Task: estimate the PBE0-D3(BJ) on r2SCAN+rVV10 geometries result for the reaction Si-H + NH3 → Si-NH2 + H2 of one molecule with one Si-H bond in Si36N22C28H54 model of a-SiCN:H at 39 at% H (local environment of one 1.49 Å bond selected for an energetically low transition state: target Si linked to 1 H, 1 N and 2 C, outgoing H to 1 Si) (remark: barely checked against measurements; the glass is a bond-switching model; probably about 0.2 eV too low, to judge by coupled cluster on molecules; the highest of 2 saddles).
Answer: ΔE‡ (relative to the separated gas molecule and glass) 0.98 eV and activation energy Ea from the lowest-energy pre-reaction state at the bond 1.58 eV

Q: What does rev-vdW-DF2 on r2SCAN+rVV10 geometries give for one nickel atom on an unsupported, defect-free monolayer of GaSe (remark: not checked against measurements)?
A: The penetration barrier through the sheet from the most stable site is 1.33 eV.

Task: estimate the r²SCAN result for a H interstitial in baddeleyite-type HfO2 (total spin moment of 1 μB in the 0 charge state and 0 μB in the -1 charge state) (remark: one charge is never the lowest (negative U); the host also self-traps holes; from an extrapolated curve; such barriers missed their lab check, and real ones can be far lower).
Answer: classical hole capture barrier at charge -1 from the configuration coordinate diagram 0.07 eV

Task: estimate the transition-state theory on r2SCAN+rVV10 result for the reaction [CH3O3S]* + Mo(CO)6 → [CH3O3S]Mo(CO)5* + CO at a full inhibitor layer of methanesulfonic acid (bound by MeSO3H + OH* → CH3SO3* + H2O; 3.6 per nm²) on amorphous Al2O3 film surface with an areal OH density of 7.2/nm² (10 Pa gas pressure, 1.11 nm² cell) (remark: not checked against measurements; one patch of a glass that a learned potential made; the slab has a lower form; with estimated vibrations).
Answer: log10 k_des (k_des in s⁻¹) for the gaseous product at 250 °C 12.9 and log10 of the reaction probability per surface collision at 250 °C -12.8

Q: What does PBEsol ΔSCF on r2SCAN+rVV10 geometries give for an O atom (in C7H9O2Si; bonded to H and Si; accepting an H bond from O, donating an H bond to O) of the adsorbed product of the step O-SiPh(OMe)2* + H2O → O-SiPh(OH)(OMe)* + MeOH (earlier: SiPh(OMe)3 binds at O-H and loses OMe as MeOH) on silanol-terminated SiO2 (α-cristobalite, (101) face) with 4.9 single ≡Si–OH sites per nm² (coverage 0.61 × 10¹⁴ cm⁻²) (remark: its lab check passed, but had no case like this; the product may have lower forms)?
A: The O 1s XPS binding energy referred to the vacuum level of the surface before adsorption and calibrated to a single measured peak is 538.35 eV and the EB(O 1s) − EB(substrate O 1s) is 0.41 eV.

Q: What does transition-state theory on r2SCAN+rVV10 give for the reaction AsH3(g) → AsH2* + H* (dissociative adsorption; AsH2 goes to the Si atom and H to the Ge atom) at the two atoms of one dimer (bare Si and bare Ge) on clean Si(001)-(2×1) (surface cell area 2.36 nm²) (remark: this method missed its lab check on barriers)?
A: The log10 of the reaction rate per free site in s⁻¹ from the gas at 1 Torr and 400 °C is 4.7, the log10 of the reaction rate per free site in s⁻¹ from the gas at 1 Torr and 600 °C is 4.2, the log10 of the reaction rate per free site in s⁻¹ from the gas at 1 Torr and 800 °C is 3.9, the log10 of the reaction rate per free site in s⁻¹ from the gas at 1 Torr and 1000 °C is 3.8, the log10 of the surface reaction rate constant in s⁻¹, starting from the adsorbed state, at 400 °C is 7.8 and the log10 of the surface reaction rate constant in s⁻¹, starting from the adsorbed state, at 600 °C is 8.9.

Q: What does RPBE at r2SCAN's lattice give for a H interstitial neighboring a Si vacancy in 4H-SiC (4H polytype, charge -2, C1 but nearly Cs symmetry, local vibrational mode: the highest of 3, mainly a stretch of C-H)?
A: The ω_harm is 2922 cm^-1.

Task: estimate the a mean-field microkinetic model on rev-vdW-DF2 (worse than guessing on published processes) result for the thermal ALD cycle MoO2Br2 → purge → SiH3CH3 → purge for Mo3Si on the Si-terminated (110) surface of Mo3Si (doses: 10 Pa for 2 s then 100 Pa for 10 s, with 5 s purges) (remark: this model missed its lab check; some by-products' volatility is assumed; saturation is unsure, as dense layers rebuild the surface; no growth of Mo3Si, with solid C favoured; that may be false, as this functional puts deposition too far uphill; not yet steady).
Answer: net Mo growth per cycle at 100 °C 0.011 atoms/nm², net Si growth per cycle at 100 °C 0.00 atoms/nm², net Mo growth per cycle at 200 °C 0.00 atoms/nm² and net Si growth per cycle at 200 °C 0.00 atoms/nm²

Q: What does r²SCAN give for an O atom (bonded to 1 In, 1 Ga and 1 Zn; 3.81 Å from the defect) at interstitial H (charge +1; as a hydroxyl; nearest metals Ga at 2.4 Å, In at 2.7 Å, Ga at 2.8 Å, Zn at 2.9 Å and Ga at 2.9 Å) in low-density a-InGaZnO4 (ρ = 5.53 g/cm³) (remark: not checked against measurements; a learned potential made the glass; without the cell's charged background, about 0.2 eV higher per unit of positive charge; with the core hole its sign may differ)?
A: The ΔEB(O 1s, initial state) with respect to the pristine-film O average is -0.14 eV and the O 1s binding energy shift without final-state effects, relative to the same atom in the absence of the defect is 0.17 eV.

Task: estimate the r²SCAN result for As on In's site in bixbyite In2O3 (space group Ia-3) (on the 8a site with 6 O neighbours at a mean 2.18 Å).
Answer: nearest-neighbor As-O distance (charge state +2) 1.89 Å and As dopant offset from the lattice site at q = +2 0.00 Å

Task: estimate the ωB97M-V/C-PCM//B3LYP-D4 result for Si–C bond cleavage in the SiC or SiCO cluster model SiF3-CH(SiH3)2 by OH⁻ in aqueous solution (associative attack at 1 molar etchant, with 3 more water molecules included explicitly) (remark: this method missed its lab check).
Answer: G(reactant complex) − G(separated reactants) at 25 °C 37.4 kJ/mol, ΔG of the first intermediate (adduct) vs. separated reactants at 25 °C -68.1 kJ/mol, Gibbs energy of the second transition state relative to the separated reactants (Si-C breaks, 25 °C) 51.3 kJ/mol, free energy of intermediate 2, with the bond cleaved and a new group on the centre, relative to the isolated reactants at 25 °C 38.8 kJ/mol and relative Gibbs energy of the post-reaction complex (25 °C, separated reactants as zero) -148.2 kJ/mol

Task: estimate the RPBE//rev-vdW-DF2 result for the reaction 5 Al(CH3)3(g) + TiF4(g) → TiAl(s) + 4 Al(CH3)2F(g) + 7 CH3(g) (remark: this method missed its lab check, putting depositions too far uphill).
Answer: ΔEel for the reaction 11.12 eV, free energy change of the reaction at 200 °C, 1 bar of each gas 7.27 eV, free energy change of the reaction at 300 °C, 1 bar of each gas 6.58 eV and free energy change of the reaction at 400 °C, 1 bar of each gas 5.90 eV

Q: What does PBE0-D3(BJ)/SMD//B3LYP-D4 give for aqueous-phase Ge–O hydrolysis of Ge(OH)3-OSiH3, a cluster mimicking the oxide on SiGe, with H3O⁺ as the acid (associative attack at 1 molar etchant, with 3 more water molecules included explicitly) (remark: this method missed its lab check; the change with temperature is unreliable; probably too high, as the hydronium must stay beside the bond)?
A: The log10 k (Eyring, per bond, k in s⁻¹, 80 °C, 1 M etchant) is 2.2 and the log10 k (Eyring, per bond, k in s⁻¹, 160 °C, 1 M etchant) is 2.2.

Q: What does ωB97M-V with measured sublimation enthalpies give for the reaction Ru(acac)2(CO)2(g) + 3 HCHO(g) → Ru(s) + 3 C2H2(g) + 9 CO(g) + 7 H2(g) (acac: acetylacetonate) (remark: this method missed its lab check)?
A: The reaction enthalpy ΔH at T = 298 K is 11.86 eV.

Q: What does ωB97M-V//ωB97X-D3(BJ) give for gas-phase negative ion formation via e⁻ + SeOF → SeO⁻ + F (remark: not checked against measurements)?
A: The thermochemical threshold at 0 K is 1.98 eV.

Q: What does r2SCAN+rVV10 give for polar orthorhombic (Pca21) Hf0.5Zr0.5O2 with Sc on 12.5% of the cation sites and compensating vacancies on 3.12% of the O sites ((001) film at 0% biaxial strain, one quasi-random Hf14Zr14Sc4O62 cell, single domain, axis 1 the long one and 3 along the polarization as counted from fluorite) (remark: not checked against measurements)?
A: The elastic stiffness C44 is 70 GPa, the elastic stiffness C55 is 61 GPa and the elastic stiffness C66 is 93 GPa.